First-principles data

Bi8O27Rh8 (R3m) by DFT-r2SCAN → magnetic moment per atom 0.00 μ_B/atom
As3SeY4 (I4/mmm) by DFT-r2SCAN → yttrium 4d occupation number per atom 2.0, arsenic 4s occupation number per atom 1.5, occupied As 4s band center relative to the Fermi level -11.16 eV, arsenic 4p occupation number per atom 4.0, occupied As 4p band center relative to the Fermi level -3.06 eV, selenium 4p occupation number per atom 4.6
Na2Se·5H2O (Cmcm) by r²SCAN with spin–orbit coupling → E_g (r2SCAN+SOC) 3.63 eV
Na2Re3S6 (C2/c) by DFT-r2SCAN → average electron effective mass 2.30 m_0
Zn(H2PO4)2·2H2O (P21/c) by r²SCAN+rVV10 → second-order elastic constant C11 80.7 GPa, second-order elastic constant C12 44.5 GPa, second-order elastic constant C13 31.7 GPa, second-order elastic constant C22 105 GPa, second-order elastic constant C23 49.9 GPa, second-order elastic constant C33 94.0 GPa
InLa3Se6 (Cmc21) by r²SCAN+rVV10 → cell volume per atom 30.0 A^3/atom
La3Ag3Ga8 (Immm) by DFT-r2SCAN → second-order elastic constant C44 46.8 GPa, second-order elastic constant C55 36.5 GPa, second-order elastic constant C66 68.2 GPa
InIrZr (Pnma) by DFT-r2SCAN → CIELAB lightness 76, redness (a*) 3, CIELAB b* (+ yellow, − blue) -2, chroma C* 3
Ba3AgBiO6 (R-3c) by DFT-r2SCAN → incompressibility 87 GPa
In5Ti3 (P21/m) by DFT-r2SCAN → titanium 3d occupation number per atom 3.0, occupied Ti 3d band center relative to the Fermi level -1.31 eV, indium 5s occupation number per atom 1.1, occupied In 5s band center relative to the Fermi level -6.04 eV, indium 5p occupation number per atom 2.2, occupied In 5p band center relative to the Fermi level -3.52 eV
Gd3NbO7 (Cmcm) by DFT-r2SCAN → depth of the other spin channel's band edge below the valence band maximum 0.35 eV, opposite-spin conduction band edge above the CBM 0.10 eV
Y2Cu2Ga3 (C2/m) by DFT-r2SCAN → average net Bader charge per Y atom 1.58 e, average net Bader charge per Cu atom -0.78 e, average net Bader charge per Ga atom -0.53 e
Tm6Co2Ga (Immm) by DFT-r2SCAN → heat of formation -0.29 eV per atom
CuRhF5 (C2/c) by r²SCAN+rVV10 shifted to the HSE06 gap → static refractive index n(0) 1.72, ion-clamped dielectric constant 2.95, index of refraction n for 589 nm light 1.75, long-wavelength birefringence 0.203, birefringence Δn at 589 nm 0.234, Abbe coefficient 24
Cl8FeMn3 (C2/m) by DFT-HSE06 → highest Mn on-site moment magnitude within atom-centered spheres 4.50 μ_B, highest Fe on-site moment magnitude within atom-centered spheres 3.64 μ_B
AuO2PoRb5 (P4/mmm) by r²SCAN+rVV10 → average electron effective mass 0.99 m_0
Ca4Ru2O9 (P21/c) by DFT-r2SCAN → second-order elastic constant C44 78.6 GPa, second-order elastic constant C55 75.5 GPa, second-order elastic constant C66 83.1 GPa, second-order elastic constant C15 -0.8 GPa, second-order elastic constant C25 18.1 GPa, second-order elastic constant C35 -15.2 GPa
FeNi4Pd (C2/m) by DFT-r2SCAN → first-neighbor distance r(Ni–Ni) 2.46 Å, shortest Fe–Ni distance 2.49 Å, shortest Ni–Pd distance 2.55 Å
Ce2HfN5Nb (Cmc21) by DFT-r2SCAN → average Bader volume of Ce 17.2 Å3, average Bader volume of Hf 10.9 Å3, average Bader volume of Nb 10.8 Å3, average Bader volume of N 13.6 Å3
Zr3Rh (Cmcm) by DFT-r2SCAN → incompressibility 110 GPa
Ba (Fddd) by DFT-r2SCAN → V_zz at the Ba nucleus -0.42 ×10²¹ V/m², EFG asymmetry parameter η at the Ba site 0.91, Ba quadrupolar coupling constant C_Q (absolute value) 2.41 MHz, Ba NQR frequency ν_NQR (highest line) 1.36 MHz
Br2CdGa2I2 (C2/m) by r²SCAN+rVV10 → calculated minimum vertical band gap in the presence of SOC 2.39 eV
Cu2Ga4La3 (C2/m) by DFT-r2SCAN → spectral reflectance R(λ) at 450 nm 50 %, spectral reflectance R(λ) at 550 nm 51 %, spectral reflectance R(λ) at 633 nm 49 %, spectral reflectance R(λ) at 650 nm 51 %
GdO2STb (P3m1) by DFT-r2SCAN → average electron effective mass 0.89 m_0
InTaSe2 (P-6m2) by DFT-r2SCAN → average Bader volume of In 26.9 Å3, average Bader volume of Ta 14.4 Å3, average Bader volume of Se 24.8 Å3
HfNb (P21/m) by DFT-r2SCAN → unscreened Drude plasma frequency ħω_p 4.85 eV, lowest principal unscreened plasma frequency 4.32 eV, lowest plasmon energy 13.02 eV, quasi-static Q_LSPR (−ε_1/ε_2) at 633 nm 0.54, total solar absorptance of an opaque surface 35 %, light transmittance τ_v of a 10 nm layer 30 %
Cl8HgMn2Pb (P2/m) by r²SCAN+U+rVV10 shifted to the HSE06 gap → direct absorption onset at α = 1 μm⁻¹ 3.59 eV, calculated excess of the optical onset over the energy gap 0.50 eV, direct absorption onset at α = 10 μm⁻¹ 3.73 eV, direct-transition absorption coefficient α(589 nm) 0.00 per μm, maximum theoretical PV efficiency for a 0.5-micrometer-thick absorber (direct absorption only) 0.9 %
InSe8Ta4 (F-43m) by DFT-r2SCAN → site-projected magnetic moment of Ta 0.09 μ_B
Bi2Na3Se6U (C2/m) by r²SCAN+rVV10 → magnetic moment per atom 0.00 μ_B/atom
As4Ca2MgNi3 (P-4m2) by DFT-r2SCAN → calcium 3d density of states at the Fermi energy per eV per calcium atom 0.13, nickel 3d density of states at the Fermi energy per eV per nickel atom 0.58, arsenic 4s density of states at the Fermi energy per eV per arsenic atom 0.022, arsenic 4p density of states at the Fermi energy per eV per arsenic atom 0.30
LiPu2S6Tl3 (C2/m) by r²SCAN+rVV10 → V_zz at the Li nucleus -0.043 ×10²¹ V/m², EFG asymmetry parameter η at the Li site 0.64, Li quadrupolar coupling constant C_Q (absolute value) 0.042 MHz, Li NQR frequency ν_NQR (highest line) 0.022 MHz
Cr3Cu2HfS8 (Pmna) by DFT-r2SCAN → absolute local spin moment on Cr including SOC 2.72 μ_B, total spin moment (SOC included) 8.11 μB per formula unit